Crystal  Space group  Case  Functional  Remark  Result
OH-terminated m-HfO₂(1̄11) (terminal OH: 2.3 nm⁻², bridging OH: 2.3 nm⁻²)  -  O atom (in C9H21O3Ti; bonded to C and Ti, and to Hf of the surface; one of 2 alike) of the adsorbed product of the step O-H* + Ti(OiPr)4 → O-Ti(OiPr)3* + iPrOH, adsorbate coverage of 0.76 per nm²  r2SCAN ΔSCF on r2SCAN+rVV10 geometries  not checked against measurements; the product may have lower forms  core-level O 1s binding-energy shift (relative to O bonded to C and Ti in gaseous Ti(OiPr)4) -0.07 eV; initial-state part of the O 1s shift (relative to O bonded to C and Ti in gaseous Ti(OiPr)4) 0.94 eV; final-state (screening) part of the O 1s shift (relative to O bonded to C and Ti in gaseous Ti(OiPr)4) -1.01 eV
amorphous SiO₂ (densified)  -  reaction Si-O + HF → Si-F + H-O of one molecule with one Si-O bond, at one Si–O–Si linkage of 123°, 1.64 Å breaking bond selected for a low-energy final state, target Si bonded to 4 O, leaving O to 2 Si  r2SCAN+rVV10  this method missed its lab check on reaction energies; the glass is a bond-switching model  ΔG_rxn (25 °C, each gas at 1 bar) -0.71 eV; ΔG_rxn (400 °C, each gas at 1 bar) -0.15 eV; ΔG_rxn (900 °C, each gas at 1 bar) 0.57 eV
rutile-structured SnO₂(110) after surface fluorination to 9.3 F/nm²  -  ligand transfer F* + AlCl(CH3)2 → CH3* + AlFCl(CH3), which hands CH3 to a top Sn atom (originally bonded to 5 O and 1 F), in-plane supercell area: 1.29 nm2  transition-state theory on HSE06-D3(BJ)//r2SCAN+rVV10  r2SCAN+rVV10 missed its lab check on barriers; a barrierless path may exist; a higher saddle may lie on the way; a lower path may exist; much of the barrier may be the way back from a partly reacted state; other bonds change too; sensitive to the slab's thickness; the path was followed in a higher electronic state  log10 of the rate of passing over the activation barrier in s⁻¹ per available site, gas reactant at 1 Torr, 350 °C -0.7
clean (111) surface of platinum  -  reaction MoCp2H2 → MoH(C5H5)2* + H* (MoCp2H2 = bis(cyclopentadienyl)dihydridomolybdenum), 1.07 nm² periodic slab model  rev-vdW-DF2//r2SCAN+rVV10  not checked against measurements; its electronic state is in doubt  final-state energy with products adsorbed, relative to reactants at infinite separation -2.01 eV
wurtzite GaN with 12.5% Ca and 12.5% Si on the cation sublattice  -  fully relaxed, single Ga₃₆Ca₆Si₆N₄₈ SQS  r2SCAN+rVV10  -  ECN of N 3.5; mean N bond length 1.916 Å
PhSH adsorbed on Si(100)-(2×1), with one Cl on each dimer atom  -  coverage 0.85 per nm², intact  HSE06-D3//r2SCAN+rVV10  not checked against measurements  E_ads (negative for stable adsorption) -0.43 eV
SnH₂⁺ (weakly bound adduct) + F + 2e⁻ channel in electron-impact ionization of gas-phase SnH₂F  -  -  B2GP-PLYP-D3(BJ)//ωB97X-D3(BJ)  not checked against measurements  0 K thermochemical threshold energy 11.45 eV
non-crystalline In₂O₃  -  O atom (neighbours In at 2.08 Å (which has 5 O), In at 2.14 Å (5 O), In at 2.23 Å (5 O), In at 2.26 Å (6 O)), quenched structure 3, no defects, broadening of 1 eV, energy axis shifted so the ZnO peak matches experiment  r2SCAN with a full core hole  not checked against measurements; a learned potential made the glass  O K-edge absorption cross section at the 1st of 3 peaks 1.10 Mb; cross section at the 2nd of 3 maxima in the O K-edge NEXAFS 0.78 Mb; σ_peak (O K-edge XAS, peak 3 of 3) 0.34 Mb
GaN  -  Sb substitutional on Ga, charge +1, spin 1/2, about C3v symmetry, nucleus: N with 3 Ga at 1.97 Å and 1 Sb at 2.07 Å, 3.44 Å from the atom with the most spin, mean of 3 alike  r2SCAN on HSE06 geometries  in a test radical the isotropic part was over 25% off the all-electron value  isotropic ¹⁴N hfcc 67.8 MHz; ¹⁴N dipolar HFCC A_dip (A∥ = A_iso + 2A_dip) 6.80 MHz
Mo(NMe2)4 adsorbed on amorphous Si3N4 with 4.3 NH2 and 4.3 NH per nm²  -  coverage 0.86 × 10¹⁴ cm⁻², molecular state  r2SCAN+rVV10  partly dissociated, with a bond stretched by over 18%; one small patch, and a learned potential made the glass; the surface is metastable, as it has a lower form; a bond of the surface opens  net QTAIM charge of the adsorbate -0.05 e; vacuum level shift ΔE_vac due to adsorption -0.62 eV
gaseous MoCl(CO)  -  name: carbonylchloromolybdenum  binary-encounter-Bethe (BEB) theory on Hartree-Fock orbitals with an ωB97M-V threshold  not checked against measurements; Hartree-Fock's electronic state may differ from DFT's  70 eV total electron ionisation (EI) cross-section 10.9 Å²; 100 eV total electron ionisation (EI) cross-section 10.7 Å²; 200 eV total electron ionisation (EI) cross-section 8.54 Å²; 500 eV total electron ionisation (EI) cross-section 5.08 Å²; 1000 eV total electron ionisation (EI) cross-section 3.09 Å²
amorphous Na2Si2O5  -  reaction Si-O + H2O → Si-OH + H-O of one molecule with one Si-O bond, at one 1.58 Å bond picked as typical, with the attacked Si bonded to 4 O, and the leaving O to 1 Si and 3 Na at angles of 92°, 108° and 132° to the bond  r2SCAN on r2SCAN+rVV10 geometries  barely checked against measurements; a learned potential made the glass; other bonds change too; probably about 0.2 eV too low, to judge by coupled cluster on molecules; the search is unsure in glasses with a metal; the attacked bond doesn't fully break  ETS (vs. free gas + empty glass) 1.19 eV
zinc-blende CdS  F-43m  Er on Cd's site  DD-RSH-CAM + a hydrogenic model with r2SCAN's band mass  this method missed its lab check; 4f levels left out  (0/1+) thermodynamic transition level above the valence band edge 2.65 eV; (0/1+) thermodynamic transition level below the conduction band edge 0.03 eV
Mo(110)-(2×1) with 0.5 ML of O in threefold hollow sites  -  C atom (bonded to H and 2 C, and to Mo of the surface) of intact adsorbed (benzene)(1,3-cyclohexadiene)ruthenium, adsorbate coverage of 0.89 per nm²  r2SCAN ΔSCF on r2SCAN+rVV10 geometries  its lab check passed, but had no case like this; partly dissociated, with a bond stretched by over 18%; at best metastable, as a reacted form is lower  C 1s core-electron binding energy (CEBE) from EF on a scale anchored to one measured line 283.92 eV
electron-attachment-induced cleavage of vapor-phase TaF₂(NH₂) into neutral TaF(NH₂) and the atomic fluorine anion  -  -  r2SCAN-D4//ωB97X-D3(BJ)  not checked against measurements; a ground state's spin is unsure  0 K thermochemical threshold energy 3.22 eV
encounter complex in the gas-phase silyl-transfer reaction between CuCl and SiH₂Cl₂ yielding Cu(SiHCl₂) and HCl  -  calculated as a singlet  ωB97X-D3(BJ)  -  molar entropy at 298 K and 1 bar referenced to the isolated reactants -133.8 J/(mol K); Cu–Cl bond length (additional bond between the reactants) 2.21 Å; Mayer bond order (MBO) of the additional Cu–Cl bond linking the reactants 0.50; net charge of the first reactant fragment from Hirshfeld population analysis -0.16 e
PtAl₂  No. 225  (111) surface, fluorite-type structure, 17.0 Å slab, relaxed in the 1×1 cell, cut between atomic planes 1.70 Å apart, with Al outermost on both sides, for the outermost Al atom  r²SCAN  -  atomic displacement along the outward surface normal from the bulk-truncated position -0.27 Å; displacement parallel to the surface from the ideal bulk site 0.00 Å; QTAIM atomic charge 1.70 e; closest Al-Pt contact 2.486 Å
AbC AcB-stacked antiparallel heterobilayer of PtSe₂ on SnS₂  -  atomic planes listed from the bottom, A/B/C for anions, layers strained to share one in-plane unit cell  HSE06-D3(BJ) on r2SCAN+rVV10 geometries  not checked against measurements  potential step (top vacuum minus bottom vacuum) 25.0 mV
MoOBr⁺ formation from gas-phase MoOClBr (e⁻ + MoOClBr → MoOBr⁺ + Cl + 2e⁻)  -  -  B2GP-PLYP-D3(BJ)//ωB97X-D3(BJ)  not checked against measurements  0 K thermochemical threshold energy 12.54 eV
pair of neutral Ar and Zn atoms in vacuum  -  classical trajectories on the repulsive branch of the lowest potential curve found, at the stated c.m. energy  scalar-relativistic Hartree-Fock  not checked against measurements  momentum transfer cross-section σmt at a collision energy of 100 eV 3.42 Å²; momentum transfer cross-section σmt at a collision energy of 300 eV 1.94 Å²; momentum transfer cross-section σmt at a collision energy of 1000 eV 1.01 Å²; momentum transfer cross-section σmt at a collision energy of 3000 eV 0.488 Å²
Hf site occupied by La in a stack of amorphous HfO₂ between two TiN(001) contacts with an extra 5.2 O per nm²  -  at interface 1, 2.9 Å away from the last atomic plane of the electrode, bonded to 1×N and 7×O, 8.6×10¹³ cm⁻²  PBEsol  one site in one model; includes a wider rearrangement of the stack; only its sign was checked against measurements  change in electron barrier height, ΔΦB,n (positive = higher EWF) -0.15 eV
NiSi  Pnma  free-standing 1.5 nm diameter [100] nanowire, 76 atoms per repeat, as Ni38Si38  r²SCAN  not checked against measurements  excess energy with respect to bulk at 0 K 0.363 eV per atom; excess energy per unit nominal surface area at 0 K 1.83 J/m^2
a-Ta₂O₅ (4.7 OH/nm²)  -  bis(ethylcyclopentadienyl)ruthenium adsorbed on a full inhibitor layer of trimethoxy(propyl)silane (bound by Si(nPr)(OMe)3 + H* → SiC5H13O2* + CH4O; 1.6 per nm²), 1.27 nm² surface unit cell, gas-phase pressure of 10 Pa  transition-state theory on r2SCAN+rVV10  not checked against measurements; one patch of a glass that a learned potential made; the slab has a lower form; with estimated vibrations  log10 of the equilibrium fractional coverage by the intact molecule at 250 °C, ignoring reactions -6.3
wurtzite AlN alloyed with Sc at 8.33% of the cation sites  -  (0001) film, +2% epitaxial strain, one Al₄₄Sc₄N₄₈ SQS supercell, single-domain state  r²SCAN  not checked against measurements  elastic constant C11 345 GPa; elastic constant C12 116 GPa; elastic constant C13 112 GPa; elastic constant C33 276 GPa; elastic constant C44 125 GPa